Computed values

Al₃Co₄Ge (P4/mmm, #123) ((001) in-plane biaxial strain of -3%) was studied in GGA-PBEsol, where its density of states within about 0.2 eV of the Fermi level equals 0.550 states/eV per atom, its spin polarisation near the Fermi level equals 1.00 %, its largest spin moment on one atom equals 0.351 μB, its energy relative to the unstrained cell equals 16.62 meV/atom and its mean in-plane stress, positive in tension equals -6.381 GPa. Within GGA-PBEsol, vacancy-ordered double perovskite Cs₂TeBr₆ (fixed Cs₂TeCl₆ cell) is found to have a theoretical smallest direct gap of 1.996 eV. Within EV93, ordered Mg₀.₇₅Hg₀.₂₅S (Cmmm, #65) (remark: doubtful) is found to have a hole mass (harmonic mean over directions) of 0.525 m_e. AlZnNi₃La (P2/m, #10) was studied in GGA-PBEsol, where its lowest optical phonon at the zone centre (negative if imaginary) equals 90.17 cm⁻¹, its electron-phonon coupling constant λ equals 0.375 and its electrons' mean free path at 300 K equals 4.914 nm. VNbO₅ (P4/nmm, #129) (under 9 GPa pressure) was studied in B1WC, where its theoretical band gap equals 3.08 eV. MoW₃S₂Se₆ (P3m1, #156) ((0001) in-plane biaxial strain of +0.75%) was studied in r2SCAN+D3(BJ), where its lowest optical phonon at the zone centre (negative if imaginary) equals 16.51 cm⁻¹. Within r2SCAN+rVV10, ZrSc₂CaO₆ (R-3, #148) (remark: doubtful) is found to have a hole mass (harmonic mean over directions) of 1.226 m_e. Within vdW-DF-cx, Ru₄NbSc (F-43m, #216) is found to have a formation energy of -0.15 eV per atom. Within r²SCAN, ordered Ge₀.₂₅Si₀.₇₅ (Pmma, #51) ([100] axis strained uniaxially by +1%) is found to have a volume of 20.8 Å³ per atom. Within r²SCAN, RhGeO₄ (Cmmm, #65) ([010] axis strained uniaxially by +1%) (remark: without LO-TO splitting) is found to have a highest zone-center phonon of 798 cm⁻¹. Bi2S2Te (C2/m) was studied in r2SCAN+D3(BJ), where its highest zone-centre vibration of the computed cell equals 243.9 cm⁻¹. Within HSE, Hg₃BeS₄ (P-43m, #215) is found to have a volume of 22.4 Å³ per atom. Ga₄InP₃Sb₂ (R3m, #160) ((0001) in-plane biaxial strain of +1.5%) was studied in HSE, where its energy relative to the unstrained cell equals 4.979 meV/atom and its mean in-plane stress, positive in tension equals 2.091 GPa. Within rMS-RPBEl, AlGaLi₂Se₄ (I-42m, #121) is found to have a formation energy of -0.97 eV per atom. Within HSE, Y3CoZn2 (P4/mmm) is found to have a density of states within about 0.2 eV of the Fermi level of 0.530 states/eV per atom, a spin polarisation near the Fermi level of -4.06 %, a shear modulus (Hill average) of 40.60 GPa, a Young's modulus (Hill average) of 100.1 GPa, an elastic constant C11 of 105.4 GPa and an elastic constant C12 of 37.70 GPa. Within DFT-LDA, AlGaZn₃O₆ (R3m, #160) is found to have an electron effective mass of 0.24 electron masses.